| Crystal | Space group | System | Method | Result |
|---|---|---|---|---|
| trigonal AlSnTe3 | P-31m | +2% biaxial strain in the (0001) plane, other dimensions held | DFT (LDA) | E_strained − E_unstrained 8.035 meV/atom; average in-plane stress (tensile positive) 2.110 GPa |
| hexagonal CoMoN2 | P63/mmc | - | SevenNet-0 (machine-learned potential) | lowest zone-center optical phonon frequency (negative if imaginary) -168.5 cm⁻¹ |